Simulation summary

tetragonal magnesium zinc oxide (Mg4ZnO5) in I4/m by HSE06 => magnetic moment per atom 0.00 μB/atom
CuZn2GaTe4 in I-42m by Boltzmann equation in r2SCAN => off-diagonal fraction κ_OD/κ_L at room temperature (BTE, r2SCAN) 1.00 %, max-to-min anisotropy ratio of the phonon thermal conductivity at room temperature from r²SCAN BTE calculations 1.01, lowest directional κ_L at room temperature (r2SCAN, phonon BTE) 12.13 W/m-K, average phonon broadening relative to mode frequency at room temperature from the BTE with the r2SCAN functional 1.00 %, avg. lattice thermal conductivity (LTC) at room temperature with the r2SCAN meta-GGA 12.2 W/m-K
cubic zinc in Fm-3m by r2SCAN, with independent particles => film k at 365 nm 3.97, film n at 365 nm 1.22
hexagonal Mn3Pt intermetallic in P63/mmc by r²SCAN => average C_abs/V of a small sphere in water (λ = 400–700 nm) 12.4 μm² per μm³
orthorhombic zirconium iron silicide (Zr3Fe2Si3) in Cmcm by r2SCAN, from the optical spectrum => conduction-electron plasma energy 1.71 eV
rhombohedral Y2GeCl2 in R-3m by HSE06 => computed bandgap 0.51 eV
NaLa6OsI12 in R-3 by HSE06 => computed smallest direct band-gap energy E_g,dir 1.16 eV, ρ 4.87 g/cm3, decomposition energy (negative if stable) -14 meV per atom
monoclinic cesium lutetium iodide (Cs3LuI6) in C2 by r2SCAN+rVV10 => magnetic moment per atom 0.00 μB/atom